Simulation summary

Task: estimate the HISS result for S substituting for Se in Cs2CaSe2 [C2/c] (1 in 12).
Answer: theoretical largest E_g near the Fermi energy 3.429 eV and theoretical occupied-unoccupied gap 3.429 eV

Task: estimate the r2SCAN result for cadmium incorporated on the zinc sublattice (CdZn) (site 1 of 4) in SeTe5Zn6 [Pmm2, #25] (1-in-12 replacement).
Answer: a-axis length 4.300 angstrom, b-axis length 12.92 angstrom, c 6.061 angstrom, average nearest-neighbor distance at the 4-coordinate dopant site 2.761 angstrom and volumetric strain based on volume per atom 1.853 %

Q: What does HSE06 give for rhombohedral AlBiO3?
A: The theoretical largest E_g near the Fermi energy is 4.156 eV and the theoretical occupied-unoccupied gap is 4.156 eV.

Q: What does MACE-MPA-0 (machine-learned potential) give for the (110) surface of Co2V2O7 [C2/m] (9.8 Å film)?
A: The surface energy is 0.34 J/m2.

Q: What does PBEsol give for copper incorporated on the indium sublattice (CuIn) (4-fold site) in In7Pt3 [Im-3m, #229] (1-in-28 replacement)?
A: The average DOS within approximately ±0.4 eV of the Fermi level is 0.282 states/eV per atom.

Q: What does HSE06 give for magnesium incorporated on the mercury sublattice (MgHg) in CdHgTe2 [P3m1, #156] (1-in-9 replacement)?
A: The theoretical largest E_g near the Fermi energy is 0.852 eV and the theoretical occupied-unoccupied gap is 0.852 eV.

Q: What does PBEsol give for O substituting for N (site 1 of 2) in ScZr5N6 [C2/m] (1 in 18)?
A: The average DOS within approximately ±0.4 eV of the Fermi level is 0.312 states/eV per atom.

Task: estimate the HISS result for a neutral Ba vacancy (13-fold site) in Ba7Al4Ge9 [Fmm2] (40-atom cell).
Answer: average DOS within approximately ±0.4 eV of the Fermi level 0.218 states/eV per atom

Q: What does r2SCAN give for the (10-10) surface of Hf2N [P-3m1] (16.7 Å film)?
A: The workfunction is 3.65 eV.

Q: What does HSE06 give for CuIrSc2 [P4/mmm, #123]?
A: The average DOS within approximately ±0.4 eV of the Fermi level is 0.461 states/eV per atom.

Task: estimate the r2SCAN result for Bi2O6ScY [P1, #1] (remark: doubtful).
Answer: CBM effective mass 1.12 m_e

Q: What does LDA give for InBiTe2 [R3m]?
A: The theoretical minimum direct band gap is 0.430 eV.

Task: estimate the PBEsol result for a (100)-oriented CuPt2Ti surface [I4/mmm, #139] (film thickness 5.8 Å).
Answer: workfunction 4.87 eV

Q: What does GAM give for a (010)-oriented GaIn3PSb3 surface [Cm, #8] (film thickness 4.4 Å) (remark: doubtful: it includes the strain energy of another functional's geometry)?
A: The surface energy is 0.24 J/m2.

Q: What does HSEsol give for GeSi3 [P-4m2, #115]?
A: The theoretical minimum direct band gap is 1.131 eV.

Task: estimate the r²SCAN+D3(BJ)-ATM result for bismuth incorporated on the selenium sublattice (BiSe) in Ag2BInSe4 [I-4, #82] (1-in-16 replacement).
Answer: net spin magnetization integrated over the cell 1 μ_B

Task: estimate the SCAN0 result for a neutral Ar interstitial in LaNiO6At [P312] (27-atom cell).
Answer: theoretical largest E_g near the Fermi energy 2.212 eV and theoretical occupied-unoccupied gap 2.212 eV

Q: What does r2SCAN give for a (010)-oriented CuGa2Sc2 surface [C2/m, #12] (film thickness 8.2 Å)?
A: The surface energy is 1.68 J/m2.

Task: estimate the MACE-MPA-0+D3(BJ) (machine-learned potential) result for W3Se5S [Cm].
Answer: atomic volume 20.0 Å3/atom

Task: estimate the r2SCAN result for tin incorporated on the gallium sublattice (SnGa) in AlCaGaS4 [C2/c, #15] (1-in-6 replacement).
Answer: net spin magnetization integrated over the cell 1 μ_B and maximum site-projected spin moment 0.185 μ_B

Task: estimate the rev-vdW-DF2 result for Ta substituting for Y in MgYAg6 [C2/m] (1 in 4).
Answer: average DOS within approximately ±0.4 eV of the Fermi level 0.365 states/eV per atom

Task: estimate the r2SCAN result for the (11-20) surface of Bi2Sb2Te3 [R-3m] (6.6 Å film).
Answer: surface energy 0.37 J/m2

Task: estimate the r²SCAN-L result for the (110) surface of TiMo2Al [F-43m] (11.0 Å film).
Answer: theoretical band gap 0.00 eV

Q: What does PBEsol give for MoN3Ta2 [Pmc2_1, #26]?
A: The average DOS within approximately ±0.4 eV of the Fermi level is 0.410 states/eV per atom, the modulus of rigidity (Hill average) is 134.9 GPa, the E_Hill is 354.9 GPa, the Poisson's ratio (Hill) is 0.316, the polycrystalline longitudinal sound velocity is 6.319 km/s and the polycrystalline shear wave velocity is 3.278 km/s.